DFT results

PtSe₂, 2D form, bilayer, 0° twist, Se over deeper-lying Se by HSE06 => calculated direct band gap 1.295 eV